ordered Cd0.75Zn0.25S (space group P-43m)
functional: HSE06
calculated lowest direct bandgap: 2.37 eV

CoCu3Ga6 (space group P3m1)
functional: revTPSS
ΔH_f: -0.19 eV atom⁻¹

La5W2O12 (space group C2/m)
functional: r2SCAN
mean atomic volume: 15.3 A^3/atom

MnGaAl3 (space group Imma)
functional: r2SCAN
ΔH_f: -0.08 eV atom⁻¹

BiZr3 (space group I-4), (110) facet
functional: BEEF-vdW, on RPBE's structures
E_ads(H) from BEEF-vdW: -0.81 eV

BF7Sn2 (space group P21/c)
functional: DD-RSH-CAM with spin-orbit coupling
calculated minimum direct energy gap less the fundamental gap with the dielectric-dependent range-separated hybrid DD-RSH-CAM: 0.06 eV

Cl6MnSr2 (space group P21/c)
functional: r2SCAN+U+rVV10
Wulff shape elongation: 1.06
ECS flatness: 1.216
largest {hkl} Wulff area fraction: 20 %
average surface energy of the equilibrium crystal shape: 0.38 J/m²
formation energy E_f of 5 nm NPs: -2.370 eV atom⁻¹
sphericity of the Wulff shape: 0.92

CsPd2In9 (space group P6/mmm)
functional: r2SCAN+rVV10
bulk modulus K: 50 GPa

FeIr3O8 (space group Immm)
functional: r2SCAN
magnetic moment: 0.29 μB/atom

Ga2Ge2O7 (space group C2/c), (11-1) surface
functional: r2SCAN
specific surface energy: 0.90 J/m²

Na2Sc3Te6 (space group C2/m), no spin
functional: r2SCAN+rVV10
mass density: 4.75 g/cm^3
cohesive energy of the solid: 4.03 eV atom⁻¹
DOS at the Fermi level: 0.217 per eV per atom

Ca3LaO4 (space group C2/m)
functional: r2SCAN
modulus of rigidity (G): 71 GPa
modulus of elasticity: 177 GPa